F7GaHf [P21/c, monoclinic] by r²SCAN+rVV10 → E_form -3.59 eV/atom
FeNiSi [F-43m, cubic] by DFT-r2SCAN → E_form -0.17 eV/atom
Cl2CrHO [Fddd, orthorhombic] by r²SCAN+U → E_form -1.46 eV/atom
BCrMnO4 [Pnma, orthorhombic] by r²SCAN+U → E_form -2.35 eV/atom
PdAs4 [P21/c] by DFT-r2SCAN → E_form -0.16 eV/atom
Be4MgN4Zn [P2/m, monoclinic] by DFT-r2SCAN → E_form -0.98 eV/atom
Hf2V5Ni3 [Pmma] by DFT-r2SCAN → E_form -0.22 eV/atom
CrTe [P4/nmm] by r²SCAN+rVV10 → E_form -0.15 eV/atom